a parallel bilayer of WSi2N4 on MoSi2N4 with its upper layer shifted 5/12 of the cell's long diagonal from AbBcBbA AbBcBbA stacking (sites lettered from the bottom, anions in capitals, strained to a common lattice, AbBcBbA BcCaCcB is at 1/3) was studied in r2SCAN+rVV10 (remark: not checked against measurements), where its energy relative to AbBcBbA BcCaCcB stacking equals 7.00 meV per unit cell, its interlayer distance between facing atomic planes equals 3.044 Å and its change in electrostatic potential from the bottom vacuum to the top vacuum equals 87.1 mV.
a parallel bilayer of MoSi2N4 in AbBcBbA AbBcBbA stacking (sites lettered from the bottom, anions in capitals) was studied in optB86b-vdW (remark: not checked against measurements; sensitive to the choice of valence shells), where its energy relative to AbBcBbA BcCaCcB stacking equals 58.05 meV per unit cell and its interlayer distance between facing atomic planes equals 3.460 Å.
a parallel bilayer of WSi2N4 midway between AbBcBbA BcCaCcB and AbBcBbA CaAbAaC stacking (sites lettered from the bottom, anions in capitals) was studied in rev-vdW-DF2 (remark: not checked against measurements; sensitive to the choice of valence shells), where its energy relative to AbBcBbA BcCaCcB stacking equals 11.60 meV per unit cell and its interlayer distance between facing atomic planes equals 3.082 Å.